DFT results

Crystal; System; Theory; Remark; Result
the reaction CO* → C* + O* on Si-terminated TaSi2(10-12) precovered with 5.9 O per nm²; 1.53 nm² cell; optB88-vdW//rev-vdW-DF2; "not checked against measurements; the surface itself rearranges"; reaction energy for separately adsorbed reactants and products -1.68 eV
Ge(110) terminated with one H per outermost Ge atom; etch step (*Ge)(*GeH)2GeBr + Br2(g) → (*Ge)(*GeH)GeBr2 + *GeHBr (Br2 breaking the Ge-Ge chain bond), surface area of 1.36 nm² per cell; rev-vdW-DF2//r²SCAN+rVV10; "not checked against measurements; a ligand bridges two atoms, which the equation doesn't show; other bonds change too"; energy of the product relative to the separated reactants -0.14 eV
the reaction H2O* → OH* + H* on Ru(10-15) precovered with 1.8 PhEt per nm²; 1.69 nm² cell, PhEt: ethylbenzene; optB88-vdW//rev-vdW-DF2; not checked against measurements; reaction energy for separately adsorbed reactants and products -0.88 eV
amorphous As2Se3; reaction Se-Se + H2O → Se-OH + H-Se of one molecule with one Se-Se bond, at one 2.36 Å bond picked for a low product, with the attacked Se bonded to 1 Se and 1 As, and the leaving Se to 1 Se and 1 As at an angle of 108° to the bond; r²SCAN+rVV10; "this method missed its lab check on reaction energies; a learned potential made the glass"; overall reaction energy from the free gas molecule and guest-free glass to the product (negative if downhill) 0.90 eV
a-SiO2 with a free-OH surface coverage of 1.4 groups/nm²; "etch step (*O)2SiF2 + HF(g) → (*O)SiF3 + *OH (HF breaking the Si-O back bond, with a neighbouring group of the surface as the proton's relay; once the site has reacted with 1 HF), Si site with initial bond lengths Si-F 1.58, 1.58 Å and Si-O 1.59, 1.61 Å, breaking the 1.61 Å bond, 1.45 nm² cell"; rev-vdW-DF2//r²SCAN+rVV10; "not checked against measurements; one patch of a glass that a learned potential made; one site of one small amorphous model; other bonds change too; the surface is metastable, as it has a lower form"; energy change on forming the product from the separated reactants -0.84 eV
dissociation step *Rh(CH2CHCH2)3 → *Rh(CH2CHCH2)2 + *CH2CHCH2 on the (100) facet of Rh; -; RPBE//rev-vdW-DF2; "this method puts whole depositions too far uphill; a bond is so stretched that an adsorbate may be little more than its pieces"; reaction energy for separately adsorbed reactants and products -0.81 eV
dissociation of adsorbed CH2CHCH into CH2CCH* and H* on Al-terminated Ni2Al3(10-11); -; RPBE//rev-vdW-DF2; not checked against measurements; reaction energy for separately adsorbed reactants and products 0.07 eV
the reaction H2O2* → 2 OH* on Ir(111) precovered with 7.8 Cl per nm²; 1.03 nm² cell; optB88-vdW//rev-vdW-DF2; "not checked against measurements; the layer rearranges into a higher form than its reference, and a lower one may exist; the search may have missed a lower arrangement of the layer"; reaction energy for separately adsorbed reactants and products -1.89 eV
Al–Cl bond cleavage in Al(N(CH3)2)2Cl* to give Al(N(CH3)2)2* and Cl* on the Al-terminated (100) surface of NiAl; -; rev-vdW-DF2; this method puts whole depositions too far uphill; reaction energy for separately adsorbed reactants and products 0.17 eV
the reaction AlCl3* → AlCl2* + Cl* on Al/Ru-terminated RuAl(110); -; rev-vdW-DF2; this method puts whole depositions too far uphill; reaction energy for separately adsorbed reactants and products 0.00 eV
dissociation step *Pt(CH3)2(CO) → *Pt(CH3)(CO) + *CH3 on the (111) facet of Pt; -; rev-vdW-DF2; this method puts whole depositions too far uphill; reaction energy for separately adsorbed reactants and products -0.28 eV
reaction Hf(CH3O)(MeCp)2(NH3)* → Hf(CH3OH)(MeCp)2(NH2)* on Hf/N-terminated HfN(100); -; r²SCAN+rVV10//rev-vdW-DF2; this method puts whole depositions too far uphill; reaction energy for separately adsorbed reactants and products 0.49 eV
glassy Zr2Al2O7; reaction Zr-O + H2 → Zr-H + H-O of one molecule with one Zr-O bond, one scissile bond of 2.23 Å selected for a low-lying transition state, with 7 O around the target Zr and 3 Zr around the leaving O, whose other bonds are at 87° and 146° to it; r²SCAN+rVV10; "this method missed its lab check on reaction energies; a learned potential made the glass; other bonds change too; the search is unsure in glasses with a metal"; overall reaction energy from the free gas molecule and guest-free glass to the product (negative if downhill) 0.66 eV
glassy Al2SiO5; reaction Al-O + H2 → Al-H + H-O of one molecule with one Al-O bond, one bond chosen as representative, 1.76 Å long, coordination 4 O at the attacked Al and 3 Al at the leaving O, angles to the bond at that O 114° and 128°; r²SCAN+rVV10; "this method missed its lab check on reaction energies; a learned potential made the glass; the search is unsure in glasses with a metal; the attacked bond doesn't fully break"; overall reaction energy from the free gas molecule and guest-free glass to the product (negative if downhill) 2.06 eV
step Al(C2H5)I2* → AlI2* + C2H5* on the (001) surface of η2-CuAl (b < c < a) with Al/Cu termination; -; r²SCAN+rVV10//rev-vdW-DF2; this method puts whole depositions too far uphill; reaction energy for separately adsorbed reactants and products 0.16 eV
reaction Ni(CH2CHCH2)(Cp)* + H* → Ni(Cp)* + CH3CHCH2* on Ni/Si-terminated NiSi(010) (axes b < a < c); -; r²SCAN+rVV10//rev-vdW-DF2; this method puts whole depositions too far uphill; reaction energy for separately adsorbed reactants and products -1.83 eV
glassy Ta3N5; reaction Ta-N + HBr → Ta-Br + H-N of one molecule with one Ta-N bond, one representative bond of length 2.04 Å between the attacked Ta (bound to 5 N) and the departing N (bound to 4 Ta, at 97°, 98° and 140° to the bond); PBE0-D3(BJ) on r²SCAN+rVV10 geometries; "the same calculation in r2SCAN+rVV10 missed its lab check on reaction energies; a learned potential made the glass; other bonds change too; the search is unsure in glasses with a metal; the molecule splits at another bond first; the attacked bond doesn't fully break"; overall reaction energy from the free gas molecule and guest-free glass to the product (negative if downhill) 1.73 eV
Si3H8* dissociation into SiH3SiHSiH3* and H* on Si-terminated Mo3Si(110) with 5.9 preadsorbed I atoms per nm²; in-plane cell area 1.35 nm²; optB88-vdW//rev-vdW-DF2; "not checked against measurements; it may split as it lands; an adsorbate has partly split"; reaction energy for separately adsorbed reactants and products 1.02 eV
the reaction HI* → H* + I* on Ni-terminated δ-Ni2Si(100) (axes b < a < c) precovered with 6.7 I per nm²; 1.05 nm² cell; r²SCAN+rVV10//rev-vdW-DF2; not checked against measurements; reaction energy for separately adsorbed reactants and products -1.02 eV
F-terminated m-ZrO2(-111) (18.0 F nm⁻²); "ligand transfer F* + BCl3 → Cl* + BFCl2, which hands Cl to a top Zr atom (originally bonded to 5 F and 3 O; already with 1 Cl in place of as many F), surface area of 1.33 nm² per cell"; rev-vdW-DF2//r²SCAN+rVV10; "not checked against measurements; a surface atom is also pulled from its site; the starting surface has a lower form; the surface is metastable, as it has a lower form"; energy change from the separated reactants to the products as adsorbed, desorption not included -0.17 eV
the reaction Si2H6* → 2 SiH3* on Si-terminated tetragonal MoSi2(112) precovered with 19.4 Mo per nm²; 1.24 nm² cell; RPBE//rev-vdW-DF2; "not checked against measurements; the surface itself rearranges; the layer rearranges into a lower form than its reference; an adsorbed state may be short-lived; it may split as it lands"; reaction energy for separately adsorbed reactants and products -1.26 eV
hydrogenated amorphous carbon with 36 atomic percent hydrogen (simulated as C96H54); reaction C-C + HBr → C-Br + H-C of one molecule with one C-C bond, one 1.55 Å C–C bond chosen for a low-energy product, attacked C bonded to 1 H and 2 C, leaving C bonded to 1 H and 3 C at 103°, 114° and 117° to the bond; r²SCAN on r²SCAN+rVV10 geometries; "the same calculation in r2SCAN+rVV10 missed its lab check on reaction energies; the glass is a bond-switching model; the molecule splits at another bond first"; overall reaction energy from the free gas molecule and guest-free glass to the product (negative if downhill) 0.38 eV
GaN(10-10) clean surface; "reaction H2O(g) → OH* + H* (dissociative adsorption; OH goes to the Ga atom and H to the N atom) at two top atoms that face each other across a trough (bare Ga and bare N), A = 1.32 nm² per surface cell"; HSE06-D3(BJ)//r²SCAN+rVV10; not checked against measurements; E(product) − E(separated reactants) -2.09 eV
reaction Al(C2H5)2(hfac)* → Al(C2H5)2* + hfac* on Al/Cu-terminated θ-CuAl2(101); hfac: hexafluoroacetylacetonate; r²SCAN+rVV10//rev-vdW-DF2; "this method puts whole depositions too far uphill; the surface itself rearranges"; reaction energy for separately adsorbed reactants and products 0.64 eV